First-principles data

formula & case & theory & remark & result \\
\hline
ZnF2(110) & ligand transfer F* + GaCl3 → Cl* + GaFCl2, which hands Cl to a top Zn atom (originally bonded to 5 F), 1.65 nm² cell & ωB97M-V//r²SCAN+rVV10 & not checked against measurements & ΔE of the deepest bound state found vs. the separated reactants -2.31 eV; E(separated products) − E(most strongly bound state found) 2.38 eV \\
InF$_{3}$ surface with (01$\bar{1}$2) orientation & ligand transfer F* + SiHCl(CH3)2 → Cl* + SiHF(CH3)2, which hands Cl to a top In atom (originally bonded to 6 F), surface unit cell of 1.17 nm² & RPBE//r²SCAN+rVV10 & not checked against measurements & ΔE of the deepest bound state found vs. the separated reactants -0.26 eV; E(separated products) − E(most strongly bound state found) -0.28 eV \\
α-AlF$_{3}$(01$\bar{1}$2) plus one AlF$_{3}$ unit & ligand transfer F* + Al(NMe2)3 → NMe2* + AlF(NMe2)2, which hands NMe2 to the added Al atom (originally bonded to 5 F), surface unit cell of 1.92 nm² & RPBE//r²SCAN+rVV10 & not checked against measurements & ΔE of the deepest bound state found vs. the separated reactants -1.21 eV \\